Computed values

DD-r2SCAN gives a nearest-neighbor H_i–Zn_Al pair in α-aluminum(III) oxide (N↑ − N↓ equivalent to 1 μB at q = +1 and 0 μB at q = 0) (remark: such values missed their lab check) a relaxation energy (charge +1, from the geometry of charge 0) of 1.34 eV, a Huang Rhys factor (charge +1, from the geometry of charge 0) of 28, an effective phonon energy (charge +1, along the +1/0 configuration coordinate) of 39 meV, a relaxation energy (charge 0, from the geometry of charge +1) of 1.71 eV, a Huang Rhys factor (charge 0, from the geometry of charge +1) of 33 and an effective phonon energy (charge 0, along the +1/0 configuration coordinate) of 44 meV.
HSE06 hybrid DFT predicts that Lu on Hf's site next to a vacancy of O in monoclinic HfO2 (space group P21/c) (on the O site with 3 Hf neighbours at a mean 2.08 Å, net spin 0 μB at charge -1 and 1 μB at charge -2) (remark: the pair isn't bound at some charges; such values missed their lab check) has a relaxation energy (charge -1, from the geometry of charge -2) of 0.82 eV, a Huang Rhys factor (charge -1, from the geometry of charge -2) of 20, an effective phonon energy (charge -1, along the -1/-2 configuration coordinate) of 32 meV and an effective phonon energy (charge -2, along the -1/-2 configuration coordinate) of 31 meV.
r2SCAN with HSE06 band edges predicts that Au_i in c-boron monoarsenide (remark: a lower state may be missing; a charge may not be stable; unreliable, as a larger cell changes the relaxation energy greatly) has a relaxation energy (hole capture at charge 0) of 0.33 eV and a mean phonon energy (hole capture at charge 0) of 24 meV.
DD-r2SCAN gives S on N's site next to interstitial H in wurtzite GaN (space group P63mc) (net spin 1 μB at charge +1 and 0 μB at charge 0, in a metastable form at charge +1) (remark: one charge is never the lowest (negative U); the pair isn't bound at some charges; such values missed their lab check) a relaxation energy (charge +1, from the geometry of charge 0) of 0.82 eV, a Huang Rhys factor (charge +1, from the geometry of charge 0) of 19, an effective phonon energy (charge +1, along the +1/0 configuration coordinate) of 39 meV, a relaxation energy (charge 0, from the geometry of charge +1) of 1.14 eV, a Huang Rhys factor (charge 0, from the geometry of charge +1) of 21 and an effective phonon energy (charge 0, along the +1/0 configuration coordinate) of 51 meV.
HISS predicts that Os_Ga in GaAs (gallium monoarsenide) (N↑ − N↓ equivalent to 0 μB at q = +1 and 1 μB at q = 0) (remark: such values missed their lab check) has a relaxation energy (charge +1, from the geometry of charge 0) of 0.18 eV, a Huang Rhys factor (charge +1, from the geometry of charge 0) of 12, an effective phonon energy (charge +1, along the +1/0 configuration coordinate) of 14 meV, a relaxation energy (charge 0, from the geometry of charge +1) of 0.18 eV, a Huang Rhys factor (charge 0, from the geometry of charge +1) of 12 and an effective phonon energy (charge 0, along the +1/0 configuration coordinate) of 15 meV.
HISS gives Mn_In in bixbyite diindium trioxide (In site in a shell of 6 O, mean radius 2.18 Å, charge states +1 and 0 with net moments of 3 μB and 4 μB respectively, the 0 state being metastable) (remark: such values missed their lab check) a relaxation energy (charge +1, from the geometry of charge 0) of 1.33 eV, a Huang Rhys factor (charge +1, from the geometry of charge 0) of 29, an effective phonon energy (charge +1, along the +1/0 configuration coordinate) of 42 meV, a relaxation energy (charge 0, from the geometry of charge +1) of 1.49 eV, a Huang Rhys factor (charge 0, from the geometry of charge +1) of 40 and an effective phonon energy (charge 0, along the +1/0 configuration coordinate) of 35 meV.
DD-r2SCAN predicts that Zn on Ga's site next to a vacancy of Ga in InGaZnO4 (space group P2/m) (with its cations ordered, net spin 0 μB at charge -2 and 1 μB at charge -3, in a metastable form at charge -2) (remark: one charge is never the lowest (negative U); may be a broken-symmetry spin state; the pair isn't bound at some charges; such values missed their lab check) has a relaxation energy (charge -2, from the geometry of charge -3) of 1.04 eV, a Huang Rhys factor (charge -2, from the geometry of charge -3) of 38, an effective phonon energy (charge -2, along the -2/-3 configuration coordinate) of 23 meV, a relaxation energy (charge -3, from the geometry of charge -2) of 1.38 eV, a Huang Rhys factor (charge -3, from the geometry of charge -2) of 53 and an effective phonon energy (charge -3, along the -2/-3 configuration coordinate) of 23 meV.
HISS gives vanadium (V, which isn't a vacancy) on Zn's site in wurtzite ZnO (space group P63mc) (net spin 1 μB at charge +2 and 2 μB at charge +1) (remark: such values missed their lab check) a relaxation energy (charge +2, from the geometry of charge +1) of 1.25 eV, a Huang Rhys factor (charge +2, from the geometry of charge +1) of 21, an effective phonon energy (charge +2, along the +2/+1 configuration coordinate) of 57 meV, a relaxation energy (charge +1, from the geometry of charge +2) of 1.31 eV, a Huang Rhys factor (charge +1, from the geometry of charge +2) of 23 and an effective phonon energy (charge +1, along the +2/+1 configuration coordinate) of 54 meV.
HISS gives La_Hf in ordered Hf0.5Zr0.5O2 (space group Pc, #7) (N↑ − N↓ equivalent to 3 μB at q = +2 and 2 μB at q = +1) (remark: the same atoms are lower as another defect; the spin is unsure; such values missed their lab check) a relaxation energy (charge +2, from the geometry of charge +1) of 1.29 eV, a Huang Rhys factor (charge +2, from the geometry of charge +1) of 39, an effective phonon energy (charge +2, along the +2/+1 configuration coordinate) of 28 meV, a relaxation energy (charge +1, from the geometry of charge +2) of 1.41 eV, a Huang Rhys factor (charge +1, from the geometry of charge +2) of 41 and an effective phonon energy (charge +1, along the +2/+1 configuration coordinate) of 30 meV.
r2SCAN meta-GGA gives Va_Zr in zircon (ZrSiO4) (spin state with total moment 0 μB for defect charge 0 and 1 μB for defect charge -1, metastable form of the defect at charge -1) (remark: the spin is unsure; a lower electronic state was found; one charge is never the lowest (negative U); such values missed their lab check) a relaxation energy (charge 0, from the geometry of charge -1) of 1.47 eV, a Huang Rhys factor (charge 0, from the geometry of charge -1) of 24, an effective phonon energy (charge 0, along the 0/-1 configuration coordinate) of 56 meV, a relaxation energy (charge -1, from the geometry of charge 0) of 3.39 eV, a Huang Rhys factor (charge -1, from the geometry of charge 0) of 90 and an effective phonon energy (charge -1, along the 0/-1 configuration coordinate) of 36 meV.
DD-r2SCAN predicts that Al_i in AlN (aluminium nitride) (spin state with total moment 0 μB for defect charge +3 and 1 μB for defect charge +2, metastable form of the defect at charge +2) (remark: one charge is never the lowest (negative U); from an extrapolated curve; such values missed their lab check) has a relaxation energy (charge +2, from the geometry of charge +3) of 1.66 eV.
HSE06 hybrid DFT predicts that Va_Ti in rutile titanium(IV) oxide (space group P42/mnm, #136) (N↑ − N↓ equivalent to 2 μB at q = 0 and 1 μB at q = -1) (remark: one charge is never the lowest (negative U); depends on the cell's size; from an extrapolated curve; such values missed their lab check) has a relaxation energy (charge 0, from the geometry of charge -1) of 1.62 eV.
HISS predicts that Sn_Al in rhombohedral lanthanum aluminium oxide (space group R-3c, #167) (N↑ − N↓ equivalent to 1 μB at q = 0 and 0 μB at q = -1) (remark: one charge is never the lowest (negative U); from an extrapolated curve; such values missed their lab check) has a relaxation energy (charge -1, from the geometry of charge 0) of 1.49 eV and a Huang Rhys factor (charge -1, from the geometry of charge 0) of 37.
DD-r2SCAN predicts that a nearest-neighbor Va_C–Si_C pair in diamond (carbon) (N↑ − N↓ equivalent to 2 μB at q = 0 and 1 μB at q = -1) (remark: such values missed their lab check) has a relaxation energy (charge 0, from the geometry of charge -1) of 0.11 eV, a Huang Rhys factor (charge 0, from the geometry of charge -1) of 2.5, an effective phonon energy (charge 0, along the 0/-1 configuration coordinate) of 43 meV, a relaxation energy (charge -1, from the geometry of charge 0) of 0.22 eV, a Huang Rhys factor (charge -1, from the geometry of charge 0) of 3.9 and an effective phonon energy (charge -1, along the 0/-1 configuration coordinate) of 56 meV.
HSE06 hybrid DFT gives a nearest-neighbor Va_O–Va_O pair in alpha-quartz silicon(IV) oxide (space group P3221, #154) (spin state with total moment 1 μB for defect charge +3 and 0 μB for defect charge +2, metastable form of the defect at charge +2) (remark: one charge is never the lowest (negative U); an unsure charge correction; such values missed their lab check) a relaxation energy (charge +3, from the geometry of charge +2) of 1.83 eV and a relaxation energy (charge +2, from the geometry of charge +3) of 2.76 eV.
HSE06 hybrid DFT predicts that Ag_In in InP (indium monophosphide) (N↑ − N↓ equivalent to 1 μB at q = -1 and 0 μB at q = -2) (remark: such values missed their lab check) has a relaxation energy (charge -1, from the geometry of charge -2) of 0.12 eV, a Huang Rhys factor (charge -1, from the geometry of charge -2) of 8.3, an effective phonon energy (charge -1, along the -1/-2 configuration coordinate) of 12 meV, a relaxation energy (charge -2, from the geometry of charge -1) of 0.13 eV, a Huang Rhys factor (charge -2, from the geometry of charge -1) of 8.8 and an effective phonon energy (charge -2, along the -1/-2 configuration coordinate) of 13 meV.
HISS gives S on Si's site next to Sb on Si's site in diamond cubic Si (space group Fd-3m) (net spin 0 μB at charge +1 and 1 μB at charge 0) (remark: it has rearranged away from the named sites; depends on the cell's size; such values missed their lab check) a relaxation energy (charge +1, from the geometry of charge 0) of 0.03 eV, a Huang Rhys factor (charge +1, from the geometry of charge 0) of 0.92, an effective phonon energy (charge +1, along the +1/0 configuration coordinate) of 32 meV, a relaxation energy (charge 0, from the geometry of charge +1) of 0.02 eV, a Huang Rhys factor (charge 0, from the geometry of charge +1) of 0.81 and an effective phonon energy (charge 0, along the +1/0 configuration coordinate) of 30 meV.
r2SCAN meta-GGA predicts that Ba_Zr in monoclinic zirconium(IV) oxide (space group P21/c, #14) (N↑ − N↓ equivalent to 1 μB at q = -1 and 0 μB at q = -2) (remark: one charge is never the lowest (negative U); such values missed their lab check) has a relaxation energy (charge -1, from the geometry of charge -2) of 0.79 eV, a Huang Rhys factor (charge -1, from the geometry of charge -2) of 25, an effective phonon energy (charge -1, along the -1/-2 configuration coordinate) of 24 meV, a relaxation energy (charge -2, from the geometry of charge -1) of 1.39 eV, a Huang Rhys factor (charge -2, from the geometry of charge -1) of 44 and an effective phonon energy (charge -2, along the -1/-2 configuration coordinate) of 27 meV.
HISS gives Mo_Ga in β-gallium sesquioxide (space group C2/m, #12) (Ga site type: 6 × O at mean 2.00 Å, spin polarization 2 μB at q = +1 and 3 μB at q = 0) (remark: such values missed their lab check) a relaxation energy (charge +1, from the geometry of charge 0) of 1.07 eV, a Huang Rhys factor (charge +1, from the geometry of charge 0) of 17, an effective phonon energy (charge +1, along the +1/0 configuration coordinate) of 57 meV, a relaxation energy (charge 0, from the geometry of charge +1) of 1.09 eV, a Huang Rhys factor (charge 0, from the geometry of charge +1) of 18 and an effective phonon energy (charge 0, along the +1/0 configuration coordinate) of 54 meV.
HSE06 hybrid DFT gives Cu_Si in zinc blende carborundum (N↑ − N↓ equivalent to 3 μB at q = 0 and 2 μB at q = -1) (remark: the spin is unsure; such values missed their lab check) a relaxation energy (charge 0, from the geometry of charge -1) of 0.26 eV, a Huang Rhys factor (charge 0, from the geometry of charge -1) of 4.7, an effective phonon energy (charge 0, along the 0/-1 configuration coordinate) of 46 meV, a relaxation energy (charge -1, from the geometry of charge 0) of 0.26 eV, a Huang Rhys factor (charge -1, from the geometry of charge 0) of 4.5 and an effective phonon energy (charge -1, along the 0/-1 configuration coordinate) of 47 meV.
DD-r2SCAN predicts that a nearest-neighbor H_i–Mg_Si pair in β-trisilicon tetranitride (N↑ − N↓ equivalent to 1 μB at q = -2 and 0 μB at q = -3) (remark: one charge is never the lowest (negative U); it has rearranged away from the named sites; the pair isn't bound at some charges; such values missed their lab check) has a relaxation energy (charge -2, from the geometry of charge -3) of 2.21 eV and a relaxation energy (charge -3, from the geometry of charge -2) of 1.92 eV.
HSE06 hybrid DFT gives Va_As in AlAs (aluminium arsenide) (N↑ − N↓ equivalent to 1 μB at q = 0 and 0 μB at q = -1) (remark: one charge is never the lowest (negative U); such values missed their lab check) a relaxation energy (charge 0, from the geometry of charge -1) of 0.46 eV, a Huang Rhys factor (charge 0, from the geometry of charge -1) of 29, an effective phonon energy (charge 0, along the 0/-1 configuration coordinate) of 16 meV, a relaxation energy (charge -1, from the geometry of charge 0) of 0.56 eV, a Huang Rhys factor (charge -1, from the geometry of charge 0) of 25 and an effective phonon energy (charge -1, along the 0/-1 configuration coordinate) of 21 meV.
r2SCAN meta-GGA gives Zn_Si in zinc blende Si0.5Ge0.5 (ordered alloy, total magnetic moment 2 μB for q = 0 and 1 μB for q = -1) (remark: the spin is unsure; depends on the cell's size; such values missed their lab check) a relaxation energy (charge 0, from the geometry of charge -1) of 0.02 eV, a Huang Rhys factor (charge 0, from the geometry of charge -1) of 1.1, an effective phonon energy (charge 0, along the 0/-1 configuration coordinate) of 19 meV, an effective phonon energy (charge -1, along the 0/-1 configuration coordinate) of 20 meV and an emission width at 0 K (hole capture at charge -1) of 0.04 eV.
HSE06 hybrid DFT predicts that Hg_Mg in MgO (magnesium monoxide) (N↑ − N↓ equivalent to 1 μB at q = +1 and 0 μB at q = 0) (remark: such values missed their lab check) has a relaxation energy (charge +1, from the geometry of charge 0) of 0.98 eV, a Huang Rhys factor (charge +1, from the geometry of charge 0) of 14, an effective phonon energy (charge +1, along the +1/0 configuration coordinate) of 58 meV, a relaxation energy (charge 0, from the geometry of charge +1) of 1.13 eV, a Huang Rhys factor (charge 0, from the geometry of charge +1) of 16 and an effective phonon energy (charge 0, along the +1/0 configuration coordinate) of 63 meV.
DD-r2SCAN predicts that Ti_La in hexagonal lanthanum sesquioxide (space group P-3m1, #164) (N↑ − N↓ equivalent to 0 μB at q = +1 and 1 μB at q = 0) (remark: such values missed their lab check) has a relaxation energy (charge +1, from the geometry of charge 0) of 1.53 eV, a Huang Rhys factor (charge +1, from the geometry of charge 0) of 35, an effective phonon energy (charge +1, along the +1/0 configuration coordinate) of 41 meV, a relaxation energy (charge 0, from the geometry of charge +1) of 1.48 eV, a Huang Rhys factor (charge 0, from the geometry of charge +1) of 37 and an effective phonon energy (charge 0, along the +1/0 configuration coordinate) of 36 meV.
HSE06 hybrid DFT gives Va_Y in cubic yttrium sesquioxide (Y site in a shell of 6 O, mean radius 2.28 Å, charge states -1 and -2 with net moments of 0 μB and 1 μB respectively, the -2 state being metastable) (remark: one charge is never the lowest (negative U); a lower electronic state was found; such values missed their lab check) a relaxation energy (charge -1, from the geometry of charge -2) of 2.48 eV.
HISS gives Cu_Si in sinoite (disilicon dinitride oxide) (N↑ − N↓ equivalent to 2 μB at q = -1 and 1 μB at q = -2) (remark: such values missed their lab check) a relaxation energy (charge -1, from the geometry of charge -2) of 0.74 eV, a Huang Rhys factor (charge -1, from the geometry of charge -2) of 11, an effective phonon energy (charge -1, along the -1/-2 configuration coordinate) of 56 meV, a relaxation energy (charge -2, from the geometry of charge -1) of 0.77 eV, a Huang Rhys factor (charge -2, from the geometry of charge -1) of 11 and an effective phonon energy (charge -2, along the -1/-2 configuration coordinate) of 56 meV.
r2SCAN meta-GGA predicts that Ag_Ga in CuAu-type In0.5Ga0.5As (N↑ − N↓ equivalent to 1 μB at q = -1 and 0 μB at q = -2) (remark: one charge would lose its carrier to a band; such values missed their lab check) has a relaxation energy (charge -1, from the geometry of charge -2) of 0.07 eV, a Huang Rhys factor (charge -1, from the geometry of charge -2) of 5.6, an effective phonon energy (charge -1, along the -1/-2 configuration coordinate) of 11 meV, a relaxation energy (charge -2, from the geometry of charge -1) of 0.08 eV, a Huang Rhys factor (charge -2, from the geometry of charge -1) of 5.9 and an effective phonon energy (charge -2, along the -1/-2 configuration coordinate) of 11 meV.
DD-r2SCAN predicts that H_i in CdTe (cadmium(II) telluride) (N↑ − N↓ equivalent to 1 μB at q = 0 and 0 μB at q = -1) (remark: one charge is never the lowest (negative U); such values missed their lab check) has a relaxation energy (charge 0, from the geometry of charge -1) of 0.70 eV.
DD-r2SCAN predicts that a nearest-neighbor Va_Ge–As_Ge pair in Ge (germanium) (N↑ − N↓ equivalent to 0 μB at q = -1 and 1 μB at q = -2) (remark: the spin is unsure; depends on the cell's size; such values missed their lab check) has a relaxation energy (charge -1, from the geometry of charge -2) of 0.03 eV, a Huang Rhys factor (charge -1, from the geometry of charge -2) of 2.6, an effective phonon energy (charge -1, along the -1/-2 configuration coordinate) of 10 meV, a relaxation energy (charge -2, from the geometry of charge -1) of 0.03 eV, a Huang Rhys factor (charge -2, from the geometry of charge -1) of 3.1 and an effective phonon energy (charge -2, along the -1/-2 configuration coordinate) of 11 meV.